Computed values

formula  space group  method  remark  alloy formation enthalpy from the Fm-3m parent compounds CeO2 and SnO2 [meV atom⁻¹]
cerium tin oxide (Ce3SnO8)  Pm-3m  MACE-MPA-0 (machine-learned potential)  doubtful: the cell and its end members may not have kept one structure  60.35
cerium tin oxide (CeSnO4)  P4/mmm  r2SCAN  -  128.1